With PBEsol ΔSCF on r²SCAN+rVV10 geometries, we obtain for a surface C atom (bonded to 3 H, and to C of the adsorbate; 0.2 Å above the adsorbate-free surface's top heavy atom) beside reacted 2,2,6,6-tetramethyl-3,5-heptanedione (enol) (turned into C12H23O2 (with CH3 from the slab, on Si)) on amorphous SiO2 with 4.1 Si-CH3 per nm² (coverage 0.34 per nm²) (remark: its lab check passed, but had no case like this; one small patch, and a learned potential made the glass; other products may be lower) a core-level C 1s binding energy (from the vacuum level of the adsorbate-free surface, calibrated to one measured line) of 289.36 eV.